We ran r2SCAN on Ba8Au2Zn (P1) and found that its formation energy is -0.30 eV/atom.
When Sc3Ga4 (I4/mmm) is calculated with r2SCAN, the permittivity at 633 nm (ε1) is 0.68 and the permittivity at 633 nm (ε2) is 15.
When LaNi2AsN (Cmcm) is calculated with r2SCAN, the colour CIELAB (L*) is 70, the colour CIELAB (a*) is 5, the colour CIELAB (b*) is 3 and the colour CIELAB (C*) is 6.
We ran r2SCAN on NaHgIn (P-6m2) and found that its field gradient Vzz (Na) is 0.14 ×10²¹ V/m², its field gradient's asymmetry (Na) is 0.00, its quadrupole coupling size (Na) is 0.364 MHz, its highest NQR line (Na) is 0.182 MHz, its field gradient Vzz (In) is 8.78 ×10²¹ V/m² and its field gradient's asymmetry (In) is 0.00.
When TlCd2PaO6 (R3) is calculated with r2SCAN, the electron mass (in the ab plane) is 0.52 m_e and the electron mass (along c) is 0.61 m_e.
We ran r2SCAN on Ca2CeS4 (Pbam) and found that its r2SCAN gap without the coupling is 1.30 eV.
When Pt3AuBe2 (P4/mmm) is calculated with r2SCAN, the field gradient Vzz (Be) is 0.00 ×10²¹ V/m².
We ran r2SCAN+U on Rb2GaWF6 (Fm-3m) and found that its nearest neighbours (W–F) is 2.07 Å, its nearest neighbours (Ga–F) is 2.44 Å and its nearest neighbours (Rb–F) is 3.20 Å.